cubic TiS2, (001) in-plane biaxial strain of +2.25% by GGA-PBE → theoretical density 3.071 g/cm3, average nearest-neighbor distance 2.424 Å, shortest center-to-vertex distance in the Ti coordination polyhedron 2.424 Å, distance from titanium to the furthest atom in its first coordination sphere 2.450 Å, out-of-plane strain normal to (001) -2.032 %; vs experiment: unstrained TiS2 (hexagonal, P-3m1): density 3.22 g/cm³
Al1 As6 Ga2 In3 [No. 8] by HSEsol → calculated band-gap energy 0.76 eV